Simulation summary

Within r²SCAN, ordered Ba0.25Sr0.75Al2 (space group P3m1) is found to have a resistivity from phonons at 300 K (in the basal plane) of 29.35 μΩ cm, a resistivity from phonons at 300 K (along c) of 44.73 μΩ cm, an electron-phonon coupling constant λ of 0.497 and an electrons' mean free path at 300 K of 5.894 nm.
Within r²SCAN, Sc2RuZn2 (space group I4/mmm) is found to have a volume of 16.9 Å³ per atom.